Calculated properties

1. BaCoZnAl in R3m, No. 160, +3% isotropic strain within the (11-20) plane: r2SCAN meta-GGA density of states within about 0.2 eV of the Fermi level 0.763 states/eV per atom, mean Fermi velocity 3.282 10⁵ m/s, mean in-plane stress, positive in tension 2.982 GPa
2. Sn5Si10C in P3m1, No. 156: SCAN (remark: doubtful: it includes the strain energy of another functional's geometry) formation energy 0.31 eV/atom